{"compound": "filled skutterudite SrRu4Sb12", "system": "cell and coordinates from the r²SCAN meta-GGA", "method": "PBEsol", "product ρλ of resistivity and mean free path (constant mean free path) [×10⁻¹⁶ Ω m²]": 49.6}
{"compound": "gas-phase reaction Al(CH3CH(CH3)O)Cl2 → Al(CH3CH(CH2)O)Cl + HCl", "method": "ωB97M(2)//PBE0-D3(BJ)", "remark": "not checked against measurements", "reaction enthalpy at 298 K [kJ/mol]": 242.2}
{"compound": "bare AlN(10-10)", "system": "band of the antisymmetric Si-C stretch of CH3 bonded to Si (mixed with the rock of CH3 bonded to Si; one mode per cell) at the reacting site after the step SiMe3(NMe2) → SiMe3* + NMe2*, simulation cell of 0.9 nm²", "method": "r²SCAN+rVV10", "remark": "not checked against measurements; the product may have lower forms", "infrared intensity (per cell, field normal to the surface) [km/mol]": 0.0}
{"compound": "bare Cu(111) surface", "system": "C atom (bonded to H and 2 C, and to Cu of the surface) of intact adsorbed hexafluoroacetylacetone (enol), surface coverage 1.14 nm⁻²", "method": "r²SCAN ΔSCF on r²SCAN+rVV10 geometries", "remark": "not checked against measurements", "core-level C 1s binding-energy shift (relative to C bonded to H and 2 C in gaseous Hhfac, after adding the adsorbate-free surface's work function) [eV]": -2.72, "initial-state part of the C 1s shift (relative to C bonded to H and 2 C in gaseous Hhfac, after adding the adsorbate-free surface's work function) [eV]": 0.21, "final-state (screening) part of the C 1s shift (relative to C bonded to H and 2 C in gaseous Hhfac, after adding the adsorbate-free surface's work function) [eV]": -2.93}
{"compound": "OSiO(ads) on Ir(111)", "method": "rev-vdW-DF2", "shortest bond from adsorbate O to surface Ir [Å]": 2.12, "shortest bond from adsorbate Si to surface Ir [Å]": 2.33, "O-Si bond length within the adsorbate [Å]": 1.62}
{"compound": "cyclo[CH(O)CH2CH2CHCHCH2CH2CH] adsorbed on Rh(111)", "method": "rev-vdW-DF2", "shortest bond from adsorbate O to surface Rh [Å]": 2.10, "shortest bond from adsorbate C to surface Rh [Å]": 2.10, "O-C bond length within the adsorbate [Å]": 1.44, "longest C-C bond length within the adsorbate [Å]": 1.54}
{"compound": "Sc/Nb co-substituted HfO2 (monoclinic, P21/c) with cation fractions of 3.12% and 3.12%, respectively", "system": "zero pressure, one Hf30ScNbO64 SQS", "method": "r²SCAN+rVV10", "remark": "not checked against measurements", "shortest edge of the pseudocubic cell [Å]": 5.085, "middle edge of the pseudocubic cell [Å]": 5.178, "longest edge of the pseudocubic cell [Å]": 5.256}
{"compound": "glassy Ga2O3", "system": "O atom (neighbours Ga at 1.82 Å (which has 4 O), Ga at 1.90 Å (4 O), Ga at 1.92 Å (5 O); 2.94 Å from the defect) at an O vacancy (charge +1; the missing O was bonded to 3 Ga; nearest metals Ga at 1.7 Å, Ga at 1.7 Å, Ga at 1.8 Å, Ga at 3.7 Å and Ga at 3.7 Å)", "method": "HSE06 on r²SCAN geometries", "remark": "a learned potential made the glass; this form is never the stable one in HSE06", "net s spin on the atom (in its PAW sphere) [electrons]": 0.008, "net p spin on the atom (in its PAW sphere) [electrons]": 0.067}
{"compound": "InGaZnO4 (amorphous, quench rate = 270 K/ps)", "system": "Zn atom (bonded to 5 O at 1.95 to 2.43 Å), quenched sample no. 4, free of defects", "method": "r2SCAN", "remark": "such values missed their lab check; a learned potential made the glass", "quadrupole coupling C_Q of ⁶⁷Zn [MHz]": -21.7, "field-gradient asymmetry η": 0.89}
{"compound": "NiAl", "space_group": "Pm-3m, no. 221", "system": "step along [011] on the Al-ended (100) surface, from the stepped (3 -1 1) surface with 6.1 Å wide terraces, unreconstructed steps one layer high, edge termination most favoured by PBEsol at the middle of the chemical potential range, with 7-coordinate Al as its most undercoordinated atom, 1 Al missing per step period compared with the crystal and its terraces", "method": "RPBE on rescaled PBEsol geometries", "remark": "such dipoles came out smaller than the few measured ones", "step dipole moment per period (positive if it lowers the work function) [D]": -0.198}
{"compound": "trigonal Te", "space_group": "P3_121, no. 152", "system": "B(i) defect", "method": "r²SCAN+rVV10", "remark": "this charge state isn't settled", "distance from the B atom to its nearest neighbour, Te (charge +3) [Å]": 2.21}
{"compound": "the aqueous cleavage of the B-N bond of B(OH)2-NHB(NH2)2 (a cluster model of boron nitride) by OH⁻", "system": "3 further explicit waters, etchant at 1 mol/L, associative path", "method": "ωB97M-V/C-PCM//B3LYP-D4", "remark": "this method missed its lab check", "Gibbs energy of the reactant complex relative to the separated reactants (25 °C) [kJ/mol]": 5.0, "Gibbs energy of the first transition state relative to the separated reactants (B-O forms and H transfer, 25 °C) [kJ/mol]": 61.2, "Gibbs energy of the first intermediate relative to the separated reactants (adduct, 25 °C) [kJ/mol]": 25.3, "Gibbs energy of the second transition state relative to the separated reactants (H transfer, 25 °C) [kJ/mol]": 45.9, "Gibbs energy of the second intermediate relative to the separated reactants (adduct, 25 °C) [kJ/mol]": 35.7, "Gibbs energy of the third transition state relative to the separated reactants (B-N breaks, 25 °C) [kJ/mol]": 38.2}
{"compound": "the gas-phase dissociative ionization e⁻ + Ge(SiH3)2 → Ge(SiH3) + SiH3⁺ + 2 e⁻", "method": "CCSD(T)//ωB97X-D3(BJ)", "remark": "not checked against measurements", "thermochemical threshold energy at 0 K [eV]": 10.57}
{"compound": "interstitial N2 molecule in amorphous In-Ga-Zn oxide (In:Ga:Zn = 1:3:2)", "system": "E_F = E_CBM, with respect to N2(g), site bordering a void, geometry at charge 0: N2 molecule, one N with d(N–Zn) = 2.29 Å, the other without metal bonds", "method": "DD-PBE0", "remark": "a learned potential made the glass; not checked against measurements; without dispersion; one site in one model", "formation energy (charge 0) [eV]": 1.90}
{"compound": "gaseous PbMe2", "system": "name: dimethyllead", "method": "ωB97M-V//ωB97X-D3(BJ)", "change in the cation's energy on relaxing from the neutral's geometry [eV]": -0.34, "change in the anion's energy on relaxing from the neutral's geometry [eV]": -0.06}
{"compound": "hydrogenated amorphous silicon carbonitride (SiCN:H) with 39% H (modelled as Si36N22C28H54)", "system": "reaction Si-CH3 + NH3 → Si-NH2 + CH4 of one molecule with one Si-CH3 bond, at one 1.85 Å bond picked for a low product, with the attacked Si bonded to 2 N and 2 C, and the leaving C to 3 H and 1 Si at angles of 108°, 110° and 114° to the bond", "method": "r²SCAN+rVV10", "remark": "the glass is a bond-switching model", "calculated gap of the cell at Γ (before the molecule comes) [eV]": 4.08, "calculated gap of the cell at Γ (with the molecule beside it, before it reacts) [eV]": 4.12, "calculated gap of the cell at Γ (at the transition state) [eV]": 3.88, "calculated gap of the cell at Γ (in the product) [eV]": 4.00}